Simulation summary

r2SCAN predicts that hexagonal intermetallic Co<sub>3</sub>Pd in P6<sub>3</sub>/mmc, No. 194 has an interband ε<sub>2</sub> at 0.5 eV of 52, an interband ε<sub>2</sub> at 0.75 eV of 35, an interband ε<sub>2</sub> at 1 eV of 32, an interband ε<sub>2</sub> at 1.25 eV of 42, an interband ε<sub>2</sub> at 1.5 eV of 37 and an interband ε<sub>2</sub> at 2 eV of 34.
r2SCAN+rVV10 gives rhombohedral LiSr<sub>2</sub>InBr<sub>6</sub> (lithium strontium indium bromide) in R3, No. 146 a magnitude of e²qQ/h at the In site of 30.3 MHz and a maximum indium nuclear quadrupole resonance (NQR) frequency of 5.05 MHz.
r2SCAN+rVV10 predicts that monoclinic Y<sub>4</sub>PtPTe<sub>2</sub> in P2/m, No. 10 has an avg. Im ε<sub>inter</sub> for λ from 800 to 2500 nm of 14.
r2SCAN gives rocksalt YAs in Fm-3m, No. 225 a compression modulus of 82 GPa.